First-principles data

Formula  Symmetry  System  Theory  Remark  Workfunction [eV]
Zr3IrGa5  P-62m, #189  (10-10) facet, slab thickness = 23.0 Å  r²SCAN  -  3.59
Hf2TiSe4Te2  C2/m, #12  isolated sheet, 2-layer slab  MS0  -  5.06
MnAl4  I4/m  (110) surface, 4.4 Å film  GGA-PBEsol  -  4.07
Y3Ir  Pnma  (010) surface, 9.2 Å film  r2SCAN+SOC  -  2.87
PdAl3  Pnma, #62  (100) facet, slab thickness = 16.8 Å  r2SCAN+D3(BJ)  -  4.17
ZrTa8Nb2  -  (001) thin film, ~7 Å thick, indexed on the ordered crystal's axes, outermost Ta replaced by W  HSE  -  3.85
Zr3N2  Immm, #71  (100) facet, slab thickness = 9.8 Å  TM  -  3.13
YCo2In  Pmma, #51  (001) facet, slab thickness = 7.1 Å  GGA-PBEsol  -  4.03
Mg2Pd  I4/mcm, #140  (101) facet, slab thickness = 4.2 Å  r²SCAN  doubtful  3.64
Mg8Au3Bi2  Cmmm, #65  (010) facet, slab thickness = 7.3 Å  WC  -  4.00
Ti5Ru4Al  P4/mmm, #123  (110) facet, slab thickness = 6.5 Å  r²SCAN  -  4.59
AuAg4  R-3m  (10-11) surface, 9.9 Å film  vdW-DF-C09  -  4.38
CaPtAs  P-6m2  (11-20) surface, 6.3 Å film  r2SCAN+SOC  -  3.63
NiAl2  -  (100) thin film, t_film ≈ 8 Å, surface ∥ parent {100}_tet  LDA  -  4.76
Y2Fe3Si  P63/mmc  (10-10) surface, 8.8 Å film  r²SCAN  doubtful  2.96
AuCu3Sn2Bi2  P3m1, #156  (11-20) facet, slab thickness = 10.7 Å  GGA-PBEsol  -  4.38